{"formula": "anti-Ruddlesden-Popper Ca4P2O", "case": "(100) face, 11.3 Å thick film", "xc": "PBEsol", "E_vac − E_CBM [eV]": 2.72}
{"formula": "orthorhombic GaIn2As3", "sg": "Imm2", "xc": "PBE", "remark": "doubtful: it includes the strain energy of another functional's geometry", "E_form [eV atom⁻¹]": -0.25}
{"formula": "AlSb", "sg": "F-43m", "case": "neutral Al vacancy, 32-atom cell, Sb-rich", "xc": "PBEsol", "E_form [eV]": 2.48}
{"formula": "monoclinic Co2AsSb", "sg": "Cm", "case": "(010) face, 11.0 Å thick film", "xc": "r2SCAN", "density of states N(E) averaged over approximately EF ± 0.2 eV [states/eV per atom]": 0.628}
{"formula": "trigonal CoFeMn", "sg": "P3m1", "case": "(11-20) face, 6.1 Å thick film", "xc": "PBEsol", "remark": "doubtful", "total magnetic moment per atom [μ_B/atom]": 1.22}
{"formula": "Mg2AuCd", "sg": "Fm-3m", "case": "(110) surface, 7.1 Å film", "xc": "PBE+D3(BJ)", "remark": "doubtful: it includes the strain energy of another functional's geometry", "E_surf [J/m²]": 1.07}
{"formula": "PtAl4", "sg": "I4/m", "case": "(110) surface, 8.8 Å film", "xc": "PBEsol", "density of states N(E) averaged over approximately EF ± 0.2 eV [states/eV per atom]": 0.394}
{"formula": "orthorhombic Hf4CN", "sg": "Cmmm", "case": "(010) face, 11.4 Å thick film", "xc": "LDA", "density of states N(E) averaged over approximately EF ± 0.2 eV [states/eV per atom]": 0.761}
{"formula": "CaF2-type CoSi2", "case": "(111) face, 12.3 Å thick film", "xc": "WC", "remark": "doubtful: it includes the strain energy of another functional's geometry", "E_surf [J/m²]": 1.67}
{"formula": "Sn3S2Te4", "case": "ultrathin sheet", "xc": "SCAN", "density of states N(E) averaged over approximately EF ± 0.4 eV [states/eV per atom]": 0.355}
{"formula": "cubic TlCl", "sg": "Fm-3m", "case": "(001) face, 13.1 Å thick film", "xc": "PBE", "ionisation energy [eV]": 5.55}
{"formula": "FeRu3", "sg": "P63/mmc", "case": "(0001) surface, 4.2 Å film", "xc": "RPBE", "remark": "doubtful: it includes the strain energy of another functional's geometry", "E_surf [J/m²]": 2.42}